{"compound": "β-Si₃N₄", "system": "Mg replacing Si, charge -1, spin 1/2, about Cs symmetry, nucleus: N with 3 Si at 1.72 to 1.74 Å, 2.76 Å from the atom with the most spin, mean of 2 alike", "method": "HSE06", "¹⁴N Fermi contact hyperfine constant [MHz]": 0.83, "¹⁴N anisotropic hyperfine constant b (A∥ = a + 2b) [MHz]": 1.29, "¹⁴N quadrupole coupling constant e²qQ/h [MHz]": -2.33, "quadrupolar asymmetry parameter ηQ": 0.11, "Voronoi spin population of the atom [electrons]": 0.018, "PAW-sphere s spin population of the atom [electrons]": 0.001}